formula & symmetry & case & functional & result \\
\hline
LaPdMnGe2 & No. 119 & - & DFT (r2SCAN) & DOS within ~0.2 eV of EF 0.313 states/eV per atom; spin polarization near the Fermi level 12.40 %; largest on-site spin moment 3.983 μ_B \\
CGe2Si5 & No. 156 & +2.25% shear deformation between [11-20] and [1-100] & WC & DOS within ~0.2 eV of EF 0.088 states/eV per atom \\
Sc2Rh2Zn & Immm & - & DFT (PBEsol) & DOS within ~0.2 eV of EF 0.544 states/eV per atom; G_Hill 38.22 GPa; Hill Young's modulus EH 104.7 GPa; free-carrier plasma energy averaged over all directions 4.345 eV; ρ × λ (directional average) 12.85 10⁻¹⁶ Ω m²; ν (Hill average) 0.369 \\
Ti4GaSi & No. 97 & - & DFT (r2SCAN) & DOS within ~0.2 eV of EF 0.756 states/eV per atom \\
YScAg4 & No. 65 & - & DFT (PBEsol) & DOS within ~0.2 eV of EF 0.409 states/eV per atom; G_Hill 39.50 GPa; Hill Young's modulus EH 104.2 GPa; free-carrier plasma energy averaged over all directions 4.043 eV; ρ × λ (directional average) 18.09 10⁻¹⁶ Ω m²; ν (Hill average) 0.319 \\
MnCuGa & P63/mmc & +1.6% biaxial strain in the (11-20) plane & HSEsol & DOS within ~0.2 eV of EF 0.315 states/eV per atom; spin polarization near the Fermi level -33.69 %; largest on-site spin moment 4.192 μ_B \\
Hf2PdCu3 & P4mm & - & DFT (PBEsol) & DOS within ~0.2 eV of EF 0.443 states/eV per atom; free-carrier plasma energy averaged over all directions 3.351 eV; bare in-plane plasma frequency ωp,ab 3.878 eV; intraband plasma frequency ωp (E ∥ c) 1.900 eV; ρ × λ (directional average) 18.46 10⁻¹⁶ Ω m²; ρ0λ within the basal plane 13.36 10⁻¹⁶ Ω m² \\
Fe2O5 & No. 12 & at the lattice parameters of Ru2O5 & DFT (PBEsol) & DOS within ~0.2 eV of EF 0.521 states/eV per atom; spin polarization near the Fermi level 5.02 %; largest on-site spin moment 2.112 μ_B \\
MnRh2Al3 & P4/mmm & -1.5% biaxial strain in the (001) plane & HISS & DOS within ~0.2 eV of EF 0.243 states/eV per atom; spin polarization near the Fermi level -52.03 %; largest on-site spin moment 3.818 μ_B; strain energy per atom 4.244 meV/atom; average in-plane normal stress (+ tensile, − compressive) -2.902 GPa \\
VPd & No. 129 & at the lattice parameters of TaPd & DFT (r2SCAN) & DOS within ~0.2 eV of EF 1.138 states/eV per atom; free-carrier plasma energy averaged over all directions 4.329 eV; bare in-plane plasma frequency ωp,ab 4.841 eV; intraband plasma frequency ωp (E ∥ c) 3.056 eV; ρ × λ (directional average) 10.03 10⁻¹⁶ Ω m²; ρ0λ within the basal plane 7.959 10⁻¹⁶ Ω m² \\
TiRhAl4 & Cmmm & - & DFT (r2SCAN) & DOS within ~0.2 eV of EF 0.640 states/eV per atom \\
CaTi2Pt2 & I4/mmm & - & MS-B86bl & DOS within ~0.2 eV of EF 0.580 states/eV per atom \\